DFT results

W2Si3C5 in Imm2, uniaxial strain ∥ [010]: +1.5% by LDA → DOS within ~0.2 eV of E_F 0.405 states/eV per atom
Ba3PbO4 in Amm2 by SCAN → V/N 20.5 A^3/atom